{"formula": "product state of Ru(chd)(CO)3 → Ru(chd)(CO)2* + CO on amorphous HfO2 with 6.7 OH per nm²", "case": "reaction Ru(chd)(CO)2* + H2 → Ru(chd)(CO)2(H2) (which leaves the surface), at a gas pressure of 10 Pa, in a 1.19 nm² simulation cell", "xc": "transition-state theory on rev-vdW-DF2//r2SCAN+rVV10", "remark": "not checked against measurements; one patch of a glass that a learned potential made", "log₁₀ of the net reaction rate per surface site (s⁻¹) at 150 °C, side reactions ignored": -1.6, "log₁₀ of the net reaction rate per surface site (s⁻¹) at 250 °C, side reactions ignored": -0.5, "log₁₀ of the net reaction rate per surface site (s⁻¹) at 350 °C, side reactions ignored": 0.2, "log₁₀ of the net reaction rate per surface site (s⁻¹) at 450 °C, side reactions ignored": 0.8}